* non-crystalline Sc–O (40 at.% Sc and 60 at.% O), Ti substituting for Sc, site-to-site average: hybrid DFT (HSE06) (remark: this method failed its lab check; a learned potential made the glass) effective correlation energy U (charge 0) 1.13 eV
* non-crystalline Si₀.₆₉Al₀.₃₁O₁.₈₄₅: r2SCAN with HSE06's shift (remark: a learned potential made the glass) theoretical Tauc gap 6.666 eV, refractive index at 633 nm 1.502
* non-crystalline Si–B–C (34 at.% Si, 44 at.% B and 22 at.% C, mass density 2.098 g cm⁻³): r2SCAN+rVV10 (remark: a learned potential made the glass; the alloy has partly unmixed) Cahill-Pohl minimum thermal conductivity at 300 K 1.4 W/(m K), Cahill-Pohl minimum thermal conductivity at high temperature 2.0 W/(m K), longitudinal speed of sound 9.03 km/s, transverse speed of sound 5.56 km/s
* non-crystalline Ta₀.₈₃Al₀.₁₇O₂.₃₃: r2SCAN+rVV10 (remark: a learned potential made the glass; this method failed its lab check; its conductivities tend to be low) Allen-Feldman thermal conductivity (100 K) 0.346 W/(m K), Allen-Feldman thermal conductivity (150 K) 0.465 W/(m K), Allen-Feldman thermal conductivity (200 K) 0.551 W/(m K), Allen-Feldman thermal conductivity (250 K) 0.615 W/(m K), Allen-Feldman thermal conductivity (400 K) 0.728 W/(m K), Allen-Feldman thermal conductivity (500 K) 0.767 W/(m K)
* non-crystalline La–Si–O (18.2 at.% La, 18.2 at.% Si and 63.6 at.% O), Pt substituting for Si, site-to-site average: DFT (r2SCAN) (remark: the same calculation in HSE06 failed its lab check; a learned potential made the glass) transition level above valence band (-2/-4) 3.03 eV
* amorphous Zn72Al28 oxide: r2SCAN+rVV10 (remark: a learned potential made the glass; this method failed its lab check; its conductivities tend to be low) Allen-Feldman thermal conductivity (100 K) 0.427 W/(m K), Allen-Feldman thermal conductivity (150 K) 0.555 W/(m K), Allen-Feldman thermal conductivity (200 K) 0.643 W/(m K), Allen-Feldman thermal conductivity (250 K) 0.704 W/(m K), Allen-Feldman thermal conductivity (400 K) 0.801 W/(m K), Allen-Feldman thermal conductivity (500 K) 0.831 W/(m K)
* non-crystalline HfLaZrOxNy (Hf:La:Zr = 51:37:12, O:N = 54:46): r2SCAN+rVV10 (remark: a learned potential made the glass) density 7.880 g/cm³, Young's modulus 115.579 GPa, mean coordination of the cations 5.860, mean bond length 2.289 Å, formation energy -2.747 eV/atom
* amorphous Si77Ge23 oxide: DFT (r2SCAN) (remark: a learned potential made the glass) static dielectric constant 4.176
* non-crystalline Si₀.₄₁Al₀.₃₁Y₀.₂₈O₁.₇₀₅: hybrid DFT (HSE06) (remark: a learned potential made the glass) theoretical gap with tail states 5.728 eV
* non-crystalline Al₀.₉₂Ti₀.₀₈O₁.₅₄: r2SCAN+rVV10 (remark: a learned potential made the glass) density 3.235 g/cm³, Young's modulus 159.365 GPa, mean coordination of the cations 4.668, mean bond length 1.821 Å, formation energy -3.231 eV/atom
* amorphous Mg36Al33Si31 oxide: r2SCAN with HSE06's shift (remark: a learned potential made the glass) theoretical Tauc gap 5.722 eV, refractive index at 633 nm 1.622
* non-crystalline B₀.₄₂Zn₀.₄Si₀.₁₈O₁.₃₉: r2SCAN+rVV10 (remark: a learned potential made the glass) electronic dielectric constant 2.80, static dielectric constant 7.28